First-principles data

With r2SCAN+rVV10, we obtain for hexagonal AgSrP (No. 194) a lowest optical vibration at Γ of 80 cm⁻¹, a highest vibration at Γ, with the longitudinal shift of 282 cm⁻¹ and a mean frequency of the polar vibrations of 136 cm⁻¹.
Calculations on CdVO3 (Pnma) with r2SCAN+U yield a lowest optical vibration at Γ of 49 cm⁻¹.
Calculations on Gd2MoO6 (C2/c) with DFT-r2SCAN yield a lowest optical vibration at Γ of 74 cm⁻¹.
With r2SCAN+rVV10, we obtain for monoclinic HfY₂GeTe₆ (No. 12) a lowest optical vibration at Γ of -35 cm⁻¹ and a highest vibration at Γ, with the longitudinal shift of 193 cm⁻¹.
With r2SCAN+rVV10, we obtain for monoclinic Ge₃TeSe₂ (No. 12) a lowest optical vibration at Γ of 62 cm⁻¹ and a highest vibration at Γ, without the longitudinal shift of 243 cm⁻¹.
Calculations on rhombohedral SnCd₄Mg₃Te₈ (No. 160) with r2SCAN+rVV10 yield a lowest optical vibration at Γ of 22 cm⁻¹ and a top vibration frequency of 282 cm⁻¹.
With DFT-PBEsol, we obtain for LaPr4Ga (P-3m1) a lowest optical vibration at Γ of 26 cm⁻¹, a highest vibration at Γ, without the longitudinal shift of 173 cm⁻¹ and a frequency of La in step with its own copies of 48 cm⁻¹.
Calculations on monoclinic Li₂I₃ (No. 12) with r2SCAN+D4 yield a lowest optical vibration at Γ of 31 cm⁻¹, a highest vibration at Γ, with the longitudinal shift of 286 cm⁻¹ and a least principal static permittivity of 9.78.
With r2SCAN+rVV10, we obtain for orthorhombic SnCdNa₂S₄ (No. 31) a lowest optical vibration at Γ of 32 cm⁻¹, a highest vibration at Γ, with the longitudinal shift of 387 cm⁻¹ and a mean frequency of the polar vibrations of 121 cm⁻¹.
Calculations on monoclinic YSr₂Sb₃Te₈ (No. 12) with r2SCAN+rVV10 yield a lowest optical vibration at Γ of 20 cm⁻¹, a highest vibration at Γ, with the longitudinal shift of 181 cm⁻¹ and a mean frequency of the polar vibrations of 35 cm⁻¹.
With DFT-r2SCAN, we obtain for monoclinic TiNiNa₂O₄ (No. 10) a lowest optical vibration at Γ of -97 cm⁻¹.
Calculations on monoclinic CaSr₃B₈O₁₆ (No. 3) with DFT-r2SCAN yield a lowest optical vibration at Γ of 54 cm⁻¹.
Calculations on orthorhombic InSi₂P (No. 25) with r2SCAN+rVV10 yield a lowest optical vibration at Γ of 57 cm⁻¹, a highest vibration at Γ, with the longitudinal shift of 493 cm⁻¹ and a polar coupling factor 1/ε∞ − 1/ε0 of 0.0106.
Calculations on rhombohedral YLu₅N₄ (No. 166) with DFT-PBEsol yield a lowest optical vibration at Γ of 28 cm⁻¹, a highest vibration at Γ, without the longitudinal shift of 549 cm⁻¹ and a frequency of Y in step with its own copies of 67 cm⁻¹.
With r2SCAN+U, we obtain for MnTiGeO5 (P-1) a lowest optical vibration at Γ of 85 cm⁻¹.
Calculations on rhombohedral Sn₂NaKCl₆ (No. 146) with r2SCAN+rVV10 yield a lowest optical vibration at Γ of 48 cm⁻¹, a highest vibration at Γ, with the longitudinal shift of 266 cm⁻¹ and a mean frequency of the polar vibrations of 94 cm⁻¹.